1. dehydrated amorphous SiO2 with strained, exposed Si sites and 1.4 free OH/nm², C atom (in CH3; bonded to 3 H, and to Si of the surface) of reacted InMe3 (split into C2H6In (on O) and CH3 (on Si)), at a coverage of 0.69/nm²: PBEsol ΔSCF on r²SCAN+rVV10 geometries (remark: not checked against measurements; one small patch, and a learned potential made the glass; the surface is metastable, as it has a lower form; other products may be lower) core-level C 1s binding-energy shift (relative to C bonded to 3 H and In in gaseous InMe3) 1.14 eV